Calculations on tetragonal PbCa3O4 (I4/mmm) with DFT-HSE06 yield a net magnetic moment of 0.00 μB per atom.